DFT results

With PET-MAD-S 1.6 (machine-learned potential), we obtain for a 2D sheet of zinc chloride (-1% biaxial strain in its plane) a frequency of the lowest Γ-point optical mode (negative values denote imaginary frequencies) of 122.0 cm⁻¹. With MACE-MPA-0 (machine-learned potential), we obtain for CsTiOSe [Pmm2] a frequency of the lowest Γ-point optical mode (negative values denote imaginary frequencies) of 47.98 cm⁻¹.